In3Ga2Al2Sb7 (space group R3m) / PET-OMat-S+D3(BJ) (machine-learned potential) / shear modulus (Hill average): 21.01 GPa / Young's modulus (Hill average): 54.45 GPa / elastic constant C11: 76.76 GPa / elastic constant C12: 30.54 GPa / elastic constant C13: 25.38 GPa / elastic constant C33: 83.90 GPa
ZrRuPdSi2 (space group I-4m2) / SevenNet-0 (machine-learned potential) / shear modulus (Hill average): 22.16 GPa / Young's modulus (Hill average): 63.71 GPa / elastic constant C11: 189.7 GPa / elastic constant C12: 143.0 GPa / elastic constant C13: 156.4 GPa / elastic constant C33: 262.0 GPa
SrMg2P2O8 (space group P-3) / PBEsol / shear modulus (Hill average): 27.73 GPa / Young's modulus (Hill average): 74.62 GPa / elastic constant C11: 122.4 GPa / elastic constant C12: 60.04 GPa / elastic constant C13: 60.31 GPa
KIrTe2 (space group P63/mmc) / MACE-MPA-0+D3(BJ) (machine-learned potential) / shear modulus (Hill average): 26.15 GPa / Young's modulus (Hill average): 67.07 GPa / elastic constant C11: 104.1 GPa / elastic constant C12: 45.31 GPa / elastic constant C13: 29.69 GPa / elastic constant C33: 64.28 GPa
Ca2SnGeSe4 (space group P2/m) / MACE-MPA-0 (machine-learned potential) / shear modulus (Hill average): 27.52 GPa / Young's modulus (Hill average): 70.09 GPa / Poisson's ratio (Hill average): 0.274 / longitudinal speed of sound in a polycrystal: 4.382 km/s / transverse speed of sound in a polycrystal: 2.446 km/s / elastic Debye temperature: 271.9 K
Au3VS2Te2 (space group Cmm2) / PET-MAD-S 1.6 (machine-learned potential) / shear modulus (Hill average): 14.87 GPa / Young's modulus (Hill average): 39.25 GPa / Poisson's ratio (Hill average): 0.320 / longitudinal speed of sound in a polycrystal: 2.750 km/s / transverse speed of sound in a polycrystal: 1.415 km/s / elastic Debye temperature: 157.5 K
Ag2ZnSiS2Te2 (space group Fmm2) / PET-OMAD-S (machine-learned potential) / shear modulus (Hill average): 13.50 GPa / Young's modulus (Hill average): 37.47 GPa / Poisson's ratio (Hill average): 0.388 / longitudinal speed of sound in a polycrystal: 3.719 km/s / transverse speed of sound in a polycrystal: 1.590 km/s / elastic Debye temperature: 184.4 K
Pt4I5Br3 (space group P1) / PET-OMat-S (machine-learned potential) / shear modulus (Hill average): 2.74 GPa / Young's modulus (Hill average): 6.49 GPa / highest zone-centre vibration of the computed cell: 222.4 cm⁻¹ / energy of mixing from PtI2 and PtBr2 in the P21/c structure: 2.040 meV/atom / Poisson's ratio (Hill average): 0.187 / longitudinal speed of sound in a polycrystal: 1.083 km/s